Calculated properties

Zr12In3Bi [Pmmm] | r²SCAN | n(Bi 6s) per atom summed over filled states 1.6 | occupied Bi 6s band center relative to the Fermi level -11.91 eV | n(Bi 6p) per atom summed over filled states 3.6 | occupied Bi 6p band center relative to the Fermi level -3.78 eV